First-principles data

Crystal; Space group; Theory; Maximum dynamically screened moment of a d shell in the paramagnetic state [μB]; max. d-shell μ_inst [μB]; Mass enhancement m*/m
Co6RhRu; Pmm2; PBEsol+DMFT; 0.783; 1.634; 2.007